Simulation summary

According to hybrid DFT (HSE06), a neutral Ta vacancy in TaNbRu6 (I4/mmm) (32-atom cell) has a DOS within ~0.4 eV of EF of 0.861 states/eV per atom.